Crystal; System; Theory; Remark; Result
Si(001)-(2×1):H surface, apart from the reacting sites; reaction Si3H8(g) → SiH(SiH3)2* + H* (dissociative adsorption) at the two atoms of one dimer (bare Si and bare Si), slab model with a 2.36 nm² lateral cell; transition-state theory on r2SCAN+rVV10; this method missed its lab check on barriers; "log10 of the rate of crossing the barrier in s⁻¹ (from the gas at 1 Torr, per free site, 400 °C) 2.9; log10 of the rate of crossing the barrier in s⁻¹ (from the gas at 1 Torr, per free site, 600 °C) 2.4; log10 of the rate of crossing the barrier in s⁻¹ (from the gas at 1 Torr, per free site, 800 °C) 2.2; log10 of the rate of crossing the barrier in s⁻¹ (from the gas at 1 Torr, per free site, 1000 °C) 2.1; log10 of the rate constant of crossing the barrier in s⁻¹ (from the adsorbed state, 400 °C) 11.4; log10 of the rate constant of crossing the barrier in s⁻¹ (from the adsorbed state, 600 °C) 11.8"
o-HfO₂:Zr (Pca2₁, 75% of cations) with the dopants filling successive neighbouring cation planes stacked along [010]; stress-free conditions, Zr₂₄Hf₈O₆₄ computational cell, concerted polarization reversal of the whole cell via the tetragonal state; GGA-PBEsol; not checked against measurements; "switching barrier 50.2 meV per formula unit; energy of the reversed state relative to the start, with the dopants left in place -0.1 meV per formula unit; spontaneous polarization (half the charge switched along c) 54.5 μC/cm²"